DFT results

At the transition-state theory on optB88-vdW//r²SCAN+rVV10 level, the reaction [C6H5O3P]H* + MoO2Cl2 → [C6H5O3P]MoO2Cl* + HCl at a full inhibitor layer of phenylphosphonic acid (bound by PhPO3H2 + OH* → PC6H6O3* + H2O; 3.4 per nm²), less one molecule per cell, on amorphous SiO₂ surface with an OH density of 4.1 nm⁻² (1.45 nm² periodic slab, gas held at 10 Pa) (remark: not checked against measurements; a chelated product may be lower; one patch of a glass that a learned potential made; the slab has a lower form; with estimated vibrations) shows a log10 of the net rate per site in s⁻¹ at 250 °C, for this reaction in the absence of competing ones of 3.2, a log10 of the net rate per site in s⁻¹ at 400 °C, for this reaction in the absence of competing ones of 2.4 and a log10 of the net rate per site in s⁻¹ at 550 °C, for this reaction in the absence of competing ones of 1.8.

At the transition-state theory on rev-vdW-DF2//r²SCAN+rVV10 level, the reaction [C4H9S]* + Si2Cl6 → Cl* + [C4H9S]Si(SiCl3)Cl2 at a full inhibitor layer of butanethiol (bound by BuSH → C4H9S* + ½ H2; 6.1 per nm²), less one molecule per cell, on bare W(110) (1.48 nm² cell, gas at 10 Pa) (remark: not checked against measurements; from a constrained structure, not a true saddle; the reference layer relaxed to a lower form; the top may be a constrained point on the way into the layer; with estimated vibrations) shows a log10 of the net rate per site in s⁻¹ at 250 °C, for this reaction in the absence of competing ones of -16.2, a log10 of the net rate per site in s⁻¹ at 400 °C, for this reaction in the absence of competing ones of -12.8 and a log10 of the net rate per site in s⁻¹ at 550 °C, for this reaction in the absence of competing ones of -10.6.

According to transition-state theory on r²SCAN+rVV10, the reaction Ru(tmm)(CO)3 → Ru(tmm)(CO)2* + CO* (Ru(tmm)(CO)3 = tricarbonyl(trimethylenemethane)ruthenium) at a full inhibitor layer of (dimethylamino)dimethyl(octyl)silane (bound by SiMe2(nOct)(NMe2) → SiC12H28N* + ½ H2; 1.9 per nm²), less one molecule per cell, on bare Ru(0001) (1.57 nm² cell, gas at 10 Pa) (remark: not checked against measurements; from a constrained structure, not a true saddle; the rate leaves out the wait in a deeper state, so may be far too fast; the reference layer relaxed to a lower form; the top may be a constrained point on the way into the layer; with estimated vibrations) has a log10 of the net rate per site in s⁻¹ at 150 °C, for this reaction in the absence of competing ones of 4.1, a log10 of the net rate per site in s⁻¹ at 250 °C, for this reaction in the absence of competing ones of 3.5 and a log10 of the net rate per site in s⁻¹ at 350 °C, for this reaction in the absence of competing ones of 2.9.

At the transition-state theory on ωB97M-V//r²SCAN+rVV10 level, the reaction [C2H5O]* + Hf(NEtMe)4 → NEtMe* + [C2H5O]Hf(NEtMe)3 (Hf(NEtMe)4 = tetrakis(ethylmethylamido)hafnium) at a full inhibitor layer of ethanol (bound by EtOH + OH* → C2H5O* + H2O; 5.9 per nm²), less one molecule per cell, on amorphous HfO₂ surface with an OH density of 6.7 nm⁻² (1.19 nm² periodic slab, gas held at 10 Pa) (remark: not checked against measurements; crowded by its periodic images; from a constrained structure, not a true saddle; one patch of a glass that a learned potential made; the separated products may be too high; with estimated vibrations) shows a log10 of the net rate per site in s⁻¹ at 150 °C, for this reaction in the absence of competing ones of -15.3, a log10 of the net rate per site in s⁻¹ at 250 °C, for this reaction in the absence of competing ones of -13.3 and a log10 of the net rate per site in s⁻¹ at 350 °C, for this reaction in the absence of competing ones of -11.9.

At the transition-state theory on rev-vdW-DF2//r²SCAN+rVV10 level, the reaction [C2H3O2]* + HfI4 → I* + [C2H3O2]HfI3* at a full inhibitor layer of acetic acid (bound by AcOH → C2H3O2* + ½ H2; 6.7 per nm²) on bare Cu(111) slab (1.48 nm² periodic slab, gas held at 10 Pa) (remark: not checked against measurements; a product has no bond to the surface, and might desorb; from a constrained structure, not a true saddle; the top may be a constrained point on the way into the layer; with estimated vibrations) shows a log10 of the net rate per site in s⁻¹ at 150 °C, for this reaction in the absence of competing ones of -2.0, a log10 of the net rate per site in s⁻¹ at 250 °C, for this reaction in the absence of competing ones of -1.9 and a log10 of the net rate per site in s⁻¹ at 350 °C, for this reaction in the absence of competing ones of -2.0.

According to transition-state theory on r²SCAN+rVV10, the reaction O-H* + Ru(tmm)(CO)3 → O-Ru(CO)3(tmm·H)* (Ru(tmm)(CO)3 = tricarbonyl(trimethylenemethane)ruthenium) at a full inhibitor layer of 3-hexyne (bound by hexyne + H* → C6H11*; 3.1 per nm²) on TiN(111), with a full layer of O in the places of the next N, and H on one O in three (1.62 nm² cell, gas at 10 Pa) (remark: not checked against measurements; a structure isn't fully relaxed; from a constrained structure, not a true saddle; other bonds change too; the final products' energy is unknown; with estimated vibrations) has a log10 of the net rate per site in s⁻¹ at 150 °C, for this reaction in the absence of competing ones of -34.5, a log10 of the net rate per site in s⁻¹ at 250 °C, for this reaction in the absence of competing ones of -28.0 and a log10 of the net rate per site in s⁻¹ at 350 °C, for this reaction in the absence of competing ones of -23.5.

At the transition-state theory on rev-vdW-DF2//r²SCAN+rVV10 level, the reaction N-H* + Hf(NMe2)4 → N-Hf(NMe2)3* + HNMe2 (Hf(NMe2)4 = tetrakis(dimethylamido)hafnium) at a full inhibitor layer of octylphosphonic acid (bound by OctPO3H2 + NH2* → PC8H18O3* + NH3; 4.3 per nm²), less one molecule per cell, on amorphous Si3N4 with 4.3 NH2 and 4.3 NH per nm² (1.16 nm² cell, gas at 10 Pa) (remark: not checked against measurements; from a constrained structure, not a true saddle; its edge-sharing tetrahedra may be unusually reactive; one patch of a glass that a learned potential made; the final products' energy is unknown; the reference layer relaxed to a lower form; the slab has a lower form; with estimated vibrations) shows a log10 of the net rate per site in s⁻¹ at 150 °C, for this reaction in the absence of competing ones of -66.5, a log10 of the net rate per site in s⁻¹ at 250 °C, for this reaction in the absence of competing ones of -55.1 and a log10 of the net rate per site in s⁻¹ at 350 °C, for this reaction in the absence of competing ones of -47.3.